Zn2GaPN4 in I-4, tetragonal (+1% isotropic strain within the (001) plane) was studied in HSE06, where its a-axis length equals 4.524 Å, its unit-cell edge length c equals 8.378 Å, its volumetric mass density equals 5.569 g/cc, its average distance from each atom to its closest neighbor equals 1.790 Å, its shortest Ga nearest-neighbour distance equals 1.933 Å and its d_max from Ga to its first coordination shell equals 1.933 Å. Sr2CrNbO6 in C2/m, monoclinic (under 6 GPa pressure) was studied in HSE06 (remark: not the ground state), where its a-axis length equals 9.527 Å, its b-axis length equals 5.498 Å, its unit-cell edge length c equals 5.523 Å, its volumetric mass density equals 5.861 g/cc, its average distance from each atom to its closest neighbor equals 2.072 Å and its shortest O nearest-neighbour distance equals 1.953 Å. Within r2SCAN, GaAl2Sb3 in I-4m2 (at 0.5 GPa) is found to have an a-axis length of 4.353 Å, a unit-cell edge length c of 18.41 Å, a volumetric mass density of 4.654 g/cc, an average distance from each atom to its closest neighbor of 2.661 Å, a shortest Sb nearest-neighbour distance of 2.657 Å and a d_max from Sb to its first coordination shell of 2.668 Å. Within HSE06, Ge5SSeTe3 in Cm, monoclinic is found to have an a-axis length of 7.599 Å, a b-axis length of 4.060 Å, a unit-cell edge length c of 16.59 Å, a volumetric mass density of 5.590 g/cc, an average distance from each atom to its closest neighbor of 2.653 Å and a ∠(a, c) of the conventional cell of 95.84 degrees. Within HSE06, potassium trichloride in R-3m, rhombohedral (remark: doubtful: two programs disagree under PBEsol) is found to have an a-axis length of 5.086 Å and a unit-cell edge length c of 21.35 Å. Within r2SCAN, InScCu2O2Te2 in P4mm, tetragonal (under 15 GPa pressure) is found to have an a-axis length of 3.704 Å, a unit-cell edge length c of 8.900 Å, a volumetric mass density of 7.807 g/cc, an average distance from each atom to its closest neighbor of 2.316 Å, a shortest Te nearest-neighbour distance of 2.534 Å and a d_max from Te to its first coordination shell of 2.575 Å. Within r2SCAN, ordered Sn0.375Ge0.625 in Cm, monoclinic (+3% isotropic strain within the (001) plane) is found to have an a-axis length of 16.28 Å, a b-axis length of 4.369 Å, a unit-cell edge length c of 7.305 Å, a volumetric mass density of 5.260 g/cc, an average distance from each atom to its closest neighbor of 2.565 Å and a shortest Ge nearest-neighbour distance of 2.511 Å. CuAt in F-43m, cubic was studied in HSE06, where its a-axis length equals 6.307 Å, its volumetric mass density equals 7.240 g/cc and its average distance from each atom to its closest neighbor equals 2.731 Å. Within PBEsol, Sc2AlN3 in Immm is found to have an a-axis length of 3.059 Å, a b-axis length of 4.413 Å, a unit-cell edge length c of 9.147 Å, a volumetric mass density of 4.275 g/cc, an average distance from each atom to its closest neighbor of 2.125 Å and a shortest N nearest-neighbour distance of 2.093 Å. AlB2P2Sb in P3m1, trigonal was studied in HSE06, where its a-axis length equals 6.219 Å, its b-axis length equals 3.590 Å, its unit-cell edge length c equals 8.952 Å, its volumetric mass density equals 3.860 g/cc, its average distance from each atom to its closest neighbor equals 2.123 Å and its average P nearest-neighbor distance equals 2.060 Å. Within r2SCAN, Ba2LaTaO6 in R-3, rhombohedral is found to have an a-axis length of 6.156 Å, a unit-cell edge length c of 14.80 Å, a volumetric mass density of 7.079 g/cc and an average distance from each atom to its closest neighbor of 2.184 Å. RbGeSbBr6 in P312 (+2% uniaxial strain along [0001]) was studied in r2SCAN, where its a-axis length equals 7.206 Å, its unit-cell edge length c equals 7.781 Å, its volumetric mass density equals 3.604 g/cc, its average distance from each atom to its closest neighbor equals 2.891 Å, its shortest Ge nearest-neighbour distance equals 2.819 Å and its d_max from Ge to its first coordination shell equals 2.819 Å. Li5CuO4 in C2/m, monoclinic (-0.5% isotropic strain within the (100) plane) was studied in HSE06, where its a-axis length equals 4.620 Å, its b-axis length equals 9.100 Å, its unit-cell edge length c equals 4.567 Å, its volumetric mass density equals 2.904 g/cc, its average distance from each atom to its closest neighbor equals 1.880 Å and its shortest O nearest-neighbour distance equals 1.838 Å. Within HSE06, CsK2Br3 in P-3m1 is found to have an a-axis length of 4.863 Å, a unit-cell edge length c of 12.01 Å, a volumetric mass density of 3.045 g/cc and an average distance from each atom to its closest neighbor of 3.411 Å. Within PBEsol, KSnH in Ama2, orthorhombic is found to have an a-axis length of 4.656 Å, a b-axis length of 13.00 Å, a unit-cell edge length c of 5.296 Å, a volumetric mass density of 3.292 g/cc and an average distance from each atom to its closest neighbor of 2.084 Å. Within r2SCAN, Zr2Sb in P4/nmm, tetragonal is found to have an a-axis length of 4.092 Å, a unit-cell edge length c of 8.115 Å, a volumetric mass density of 7.436 g/cc, an average distance from each atom to its closest neighbor of 2.926 Å and an avg. distance from Zr to its 5 NNs of 2.949 Å.